At the r²SCAN-D4//ωB97X-D3(BJ) level, the gas-phase dissociation HfCl3(NHMe) → HfCl3 + NHMe (remark: not checked against measurements) shows an energy required to break the bond at T = 0 K of 4.24 eV. According to rev-vdW-DF2, Zn(C$_{2}$H$_{5}$)$_{2}$ on F/Mo(110) at an F precoverage of 10.7 atoms/nm² (1.12 nm² cell) (remark: the layer rearranges into a higher form than its reference, and a lower one may exist; an adsorbed state may be short-lived; the layer has a lower arrangement that the search missed) has a shortest adsorbate-to-substrate Zn–Mo bond distance of 2.63 Å, a shortest adsorbate-to-substrate C–Mo bond distance of 2.57 Å, a largest Zn-C bond length inside the adsorbate of 2.05 Å and a C–C bond distance in the adsorbate of 1.53 Å. At the r²SCAN+rVV10 level, a free-standing Hf$_{0.5}$Zr$_{0.5}$O$_{2}$ slab (parent phase: polar orthorhombic Pca21, orientation: (101), cation layers: 7) (polar axis c, Hf and Zr in alternate planes, bare) (remark: not checked against measurements; the k-mesh can miss a band edge) shows an IP of the P+ surface of 4.76 eV, an ionization energy (IE) at the face with negative polarization charge of 6.67 eV, an electron affinity E$_{vac}$ − E$_{C}$ on the side with positive bound polarization charge of 1.83 eV, an electron affinity E$_{vac}$ − E$_{C}$ on the side with negative bound polarization charge of 3.74 eV and a calculated energy band gap (counting any surface states) of 2.93 eV. At the LDA on r²SCAN+rVV10 geometries level, a freestanding HfO$_{2}$ membrane with (111) faces and 5 cation layers, derived from the centrosymmetric Pbcn polymorph (indexed on a 4.9 × 5.7 × 5.2 Å cell, with 2 × (O replaced by 2 F) on each face per 48 Å² cell) (remark: not checked against measurements) shows a surface energy per unit area (mean of both faces, relative to the crystal and free HF and H2O at 0 K) of -0.14 J/m2, a relative energy (references: monoclinic P21/c bulk, free HF and free H$_{2}$O, 0 K) of 141.6 meV per cation, a total energy of the corresponding bulk phase relative to the bulk m-phase (P21/c) of 184.9 meV per cation, a reaction energy ΔE$_{r}$ of the pristine film with HF, releasing H$_{2}$O, per O replaced by 2 F (negative if favourable) of -2.576 eV and an absolute value of the vacuum-level discontinuity across the film of 0.00 eV. According to rev-vdW-DF2//r²SCAN+rVV10, the reaction B2H6 → H* + B2H5* (dissociative adsorption) on bare W(110) facet (1.13 nm² cell) (remark: r2SCAN+rVV10 missed its lab check on barriers; a higher saddle may lie on the way; a lower path may exist; other bonds change too; the saddle covers only a later part of the step) has an activation barrier from the start of the path of 0.03 eV, an apparent activation energy (TS relative to the separated reactants) of -1.28 eV and a reverse reaction barrier of 0.74 eV. At the LC-ωPBE-D3(BJ)/SMD//B3LYP-D4 level, the aqueous cleavage of the Ti-N bond of Ti(OH)3-NHTi(OH)3 (a cluster model of the oxidised surface of a nitride of Ti) by H2O2 (keeping its O-O bond) (3 further explicit waters, etchant at 1 mol/L, a path on which the metal first binds the new group) (remark: this method missed its lab check; includes the metal's uptake of water; the metal may hold too few waters; forms with a further bridge, which can be much lower, were left out) shows a free energy of the Ti–N bond-breaking transition state TS4 relative to the isolated reactants at 25 °C of -6.5 kJ mol⁻¹ and a product-complex free energy at 25 °C, referenced to the free reactants of -66.2 kJ mol⁻¹. According to PBEsol (partly with r²SCAN force constants) + T-matrix and Boltzmann transport, interstitial Fe in β-Ga2O3 [C2/m] (charge +1, 3 unpaired electrons, no free-carrier scattering, averaged over directions) (remark: the same calculation in r2SCAN missed its lab check on dopants that give free carriers; the defect's scattering is probably a little low; leaves out scattering by the defect's spin or reorientation; rough, as an atom is too loosely held to be harmonic) has a defect concentration for a 10% reduction in lattice thermal conductivity at room temperature of 2.7e+19 per cm³ and a defect concentration for a 50% reduction in lattice thermal conductivity at room temperature of 4.3e+20 per cm³. According to RPBE on r²SCAN+rVV10 geometries, one Na atom on a free-standing 1H-MoS$_{2}$ sheet with an isolated Mo vacancy (remark: not checked against measurements; leaving the opening costs more) has a through-sheet diffusion barrier from where the atom lands of 1.07 eV. According to optB88-vdW//rev-vdW-DF2, CH$_{2}$CH_ad on the NiAl(110) facet terminated by both Al and Ni and already bearing Al(CH$_{3}$) at a surface density of 6.4 nm⁻² (0.94 nm² cell) (remark: the same calculation in rev-vdW-DF2 missed its lab check on clean surfaces; the layer rearranges into a higher form than its reference, and a lower one may exist) has a ΔE$_{form}$ (ref. CH$_{4}$(g) and H$_{2}$(g)) of 3.01 eV and an adsorption energy difference from the bare surface (positive if weaker) of 0.61 eV. At the PBE0-D3(BJ)//ωB97X-D3(BJ) level, the reaction IrI₃(g) + e⁻ → IrI₂⁺(g) + I⁻(g) + e⁻ (remark: not checked against measurements; a ground state's spin is unsure) shows a thermochemical threshold at 0 K of 7.46 eV. At the RPBE//r²SCAN+rVV10 level, the reaction H2(g) + Cl* → H* + HCl(g) (exchange with a surface group; the two bonds swap partners) at a surface Si atom on strained Si$_{0.5}$Ge$_{0.5}$(001)-(2×1):Cl, lattice-matched in plane to Si (strain −2.0%) (2.36 nm² cell) (remark: not checked against measurements; one random arrangement of the alloy) shows an energy barrier measured from the adsorbed state of 2.28 eV, an apparent activation energy (TS relative to the separated reactants) of 2.29 eV and a reverse activation barrier measured from the adsorbed final state of 1.78 eV. According to r²SCAN, a free-standing (100) slab, 1.04 nm thick, of RuAl (ruthenium aluminide) [Pm-3m] (7 atomic layers, both faces Al-terminated, with 5.6 F atoms/nm² adsorbed in an ordered layer on the top face, 300 K, current along [011]) (remark: not checked against measurements) has a ballistic electrical conductance per unit width with a rigid -0.2 eV shift of the Fermi level of 13.7 G₀/nm, a ballistic electrical conductance per unit width with a rigid -0.1 eV shift of the Fermi level of 12.8 G₀/nm, a ballistic electrical conductance per unit width with a rigid +0.1 eV shift of the Fermi level of 9.99 G₀/nm and a ballistic electrical conductance per unit width with a rigid +0.2 eV shift of the Fermi level of 8.84 G₀/nm.